Simulation summary

At the r2SCAN+rVV10 level, CuAlSe2 (101) on a ZnGeAs2 (101) substrate, fit 2 (remark: this method missed its lab check) shows a valence band discontinuity ΔEv (positive if higher in CuAlSe2) of -0.73 eV and a conduction band discontinuity ΔEc (positive if higher in CuAlSe2) of 0.20 eV.

At the r2SCAN+rVV10 level, GaSb (100) on an InGaSb2 (001) [zincblende (100)] substrate, fit 4 (remark: not checked against measurements) shows a valence band discontinuity ΔEv (positive if higher in GaSb) of -0.08 eV and a conduction band discontinuity ΔEc (positive if higher in GaSb) of 0.36 eV.

According to r2SCAN+rVV10 with HSE06 band edges, InSb (110) on a cubic ZnS (110) substrate has a valence band discontinuity ΔEv (positive if higher in InSb) of 1.90 eV and a conduction band discontinuity ΔEc (positive if higher in InSb) of -1.41 eV.

At the r2SCAN+rVV10 with HSE06 band edges level, SnS2 (0001) on a Ba3P14 (10-1) substrate shows a valence band discontinuity ΔEv (positive if higher in SnS2) of -1.02 eV and a conduction band discontinuity ΔEc (positive if higher in SnS2) of -1.17 eV.